| Formula | Symmetry | Functional | Remark | Energy relative to the P6̄m2 phase [meV per atom] |
|---|---|---|---|---|
| SrAuBi | No. 129 | WC | doubtful: it includes the strain energy of another functional's geometry | 44.83 |